DFT results

1. In3AlGa3P2As5 in Cm: DFT-PBEsol polycrystalline P-wave velocity 4.791 km/s, isotropic aggregate V$_S$ 2.695 km/s, elastic Debye temperature θ$_D$ 308.8 K, m$_h$* (harmonic average over directions) 0.089 m₀
2. wurtzite-derived ZnSiN$_2$: PBEsol+U computed largest spacing between adjacent energy levels near the Fermi level 3.555 eV, computed E$_{gap}$ (HOMO-LUMO) 3.555 eV
3. lanthanum aluminum tin silicide (LaAl$_2$SnSi) in Cmcm: PET-OMat-S (machine-learned potential) (remark: doubtful: the cell and its end members may not have kept one structure) ΔH$_{mix}$ relative to LaAl$_2$Si$_2$ (I4/mmm) and LaAl$_2$Sn$_2$ (I4/mmm) 29.64 meV per atom
4. intermetallic TiBi$_2$(101) slab in I4/mcm, d$_{slab}$ = 11.2 Å: DFT-HSE06 (remark: doubtful: it includes the strain energy of another functional's geometry) specific surface energy 0.73 J/m^2